Computed values

| crystal | space group | functional | result |
|---|---|---|---|
| Cs2NaErCl6 | Fm-3m | r²SCAN+rVV10 | atomic volume 30 Å3/atom |
| Y3Cu9Zn2 intermetallic | Immm | r2SCAN | atomic volume 16 Å3/atom |
| scandium sulfide (Sc3S) | Cmcm | r2SCAN | absorptive part of the interband relative permittivity at 3 eV 8.8; absorptive part of the interband relative permittivity at 5 eV 7.1 |
| Cs2ThBrCl5 | I4mm | r²SCAN+rVV10 | energy offset between the first and second valence bands 0.00 eV |